ThIr2Si2 [P4/nmm], temperature: 1200 by PET-MAD, by classical dynamics at 300 K => linear thermal expansion coefficient at 300 K from molecular dynamics with a universal interatomic potential 8.0 10⁻⁶/K